formula  space group  system  functional  remark  result
tetragonal Mg1 Se3 Y2  I4/mmm  -  HSE  -  computed energy band gap 0.00 eV
tetragonal Au1 La1 O1 (101)  P4/nmm  3.5 Å thin film  r²SCAN+D3(BJ)-ATM  -  CBM depth below vacuum 2.38 eV
hexagonal Ni3 Sc2 Si1  P63/mmc  -  HSE  -  density of electronic states g(E) within roughly 0.4 eV on either side of the Fermi level 0.394 states/eV per atom
ZrNb4Mn5  P4/mmm  -  HSE  -  density of electronic states g(E) within roughly 0.2 eV on either side of the Fermi level 0.237 states/eV per atom
monoclinic ordered Ba0.75Sr0.25PtTe  C2/m  -  r²SCAN  -  incompressibility 63 GPa
monoclinic ordered MgZr0.5Ti0.5N2  P2/m  substitutional C impurity at the N site (C_N) (next to 3 Mg, 1 Ti and 2 Zr), substitution level 1/16  r²SCAN  -  computed widest gap in the density of states around EF 0.837 eV; computed ε(lowest unoccupied) − ε(highest occupied) 0.000 eV
rhombohedral Ba1 In4 Ir1 Rh2 (10-10)  R-3m  3.9 Å thin film  r²SCAN  doubtful  density of electronic states g(E) within roughly 0.2 eV on either side of the Fermi level 0.545 states/eV per atom
orthorhombic In2 Mg5 Sr1  Immm  substitutional Ge impurity at the In site (Ge_In), substitution level 1/6  PET-OMat-S (machine-learned potential)  -  ΔE_sub -0.43 eV